Relaxed structures from a DFT study of the etch step ClF3(g) → ClF (on 1 N) + 2 F (each on 1 Ga) (ClF3 breaking its Cl-F bond) on bare GaN(10-10)

They can include metastable forms, forms that only their symmetry keeps from distorting, and reference structures, such as a clean host or a free molecule. Many lattices were held, and may come from another functional. Learned potentials proposed many of the starting structures, and made any amorphous part.

A slab (1 Cl, 3 F, 48 Ga and 48 N atoms), relaxed in r2SCAN+rVV10 with the first 48 atoms held:
100
Lattice="10.8451 0 0 -4.9375 9.0948 0 0 0 25" pbc="T T F"
N 8.517 0.959 6
N 0.464 2.475 6
N 3.256 3.991 6
N 6.048 5.507 6
N -2.005 7.022 6
N 0.787 8.538 6
Ga 1.319 0.9 6.248
Ga 4.111 2.416 6.248
Ga 6.903 3.932 6.249
Ga -1.15 5.448 6.248
Ga 1.642 6.963 6.248
Ga 4.434 8.479 6.248
Ga 6.825 0.746 6.797
Ga -1.228 2.262 6.797
Ga 1.564 3.777 6.797
Ga 4.356 5.293 6.797
Ga -3.697 6.809 6.797
Ga -0.904 8.325 6.797
N 3.105 0.939 6.881
N 5.897 2.455 6.882
N -2.155 3.97 6.882
N 0.637 5.486 6.881
N 3.429 7.002 6.881
N -4.624 8.518 6.881
N 7.118 0.207 8.729
N -0.935 1.723 8.729
N 1.857 3.238 8.729
N 4.649 4.754 8.729
N -3.404 6.27 8.729
N -0.612 7.786 8.729
Ga -0.011 0.02 8.779
Ga 2.781 1.536 8.779
Ga 5.574 3.052 8.779
Ga -2.48 4.567 8.779
Ga 0.313 6.083 8.779
Ga 3.105 7.599 8.779
N 1.699 0.199 9.649
Ga 8.215 1.515 9.622
N 4.491 1.715 9.649
Ga 0.163 3.03 9.622
N 7.283 3.232 9.65
Ga 2.955 4.546 9.622
N -0.77 4.747 9.649
Ga 5.747 6.062 9.622
N 2.023 6.262 9.649
Ga -2.306 7.577 9.622
N 4.815 7.778 9.649
Ga 0.486 9.093 9.622
Ga 1.395 0.76 11.511
N 8.518 0.96 11.478
Ga 4.182 2.285 11.501
N 0.469 2.478 11.484
Ga 6.979 3.792 11.512
N 3.255 3.994 11.477
Ga -1.083 5.299 11.505
N 6.043 5.505 11.484
Ga 1.716 6.827 11.5
N -2.005 7.022 11.478
Ga 4.523 8.343 11.504
N 0.787 8.539 11.474
Ga 6.802 0.776 12.357
N 3.103 0.974 12.413
Ga -1.241 2.292 12.36
N 5.87 2.477 12.413
Ga 1.562 3.807 12.382
N 8.672 3.994 12.414
Ga 4.333 5.312 12.381
N 0.625 5.51 12.392
Ga 7.131 6.837 12.36
N 3.415 7.026 12.392
Ga -0.916 8.36 12.358
N -4.634 8.546 12.413
N 7.132 0.211 14.209
N 1.887 3.214 14.244
N 4.655 4.719 14.243
N -0.623 7.775 14.21
Ga 2.755 1.487 14.302
N -0.915 1.699 14.261
Ga 5.629 3.049 14.305
Ga 0.242 6.048 14.274
N 7.451 6.24 14.261
Ga 3.173 7.642 14.274
Ga 8.38 4.533 14.358
Ga -4.927 9.085 14.357
Ga 8.142 1.655 14.901
Ga 0.11 3.167 14.904
N 2.044 6.225 14.854
Ga 5.661 6.183 14.904
Ga -2.384 7.716 14.901
N 4.52 1.664 15.139
Ga 2.945 4.567 15.14
N -0.766 4.741 15.142
N 4.818 7.774 15.141
Ga 0.523 9.022 15.118
N 1.701 0.201 15.157
N 7.282 3.231 15.158
F 0.946 8.261 16.667
F 3.128 4.24 16.862
Cl 4.455 1.767 17.034
F 4.041 2.406 18.655
